Compound; Symmetry; Case; Functional; Near-Fermi-level density of states (DOS, window half-width ≈ 0.4 eV) [states/eV per atom]
cubic Sc2PdAg; #225; neutral Ag vacancy defect, 32-atom supercell; DFT-r2SCAN; 0.759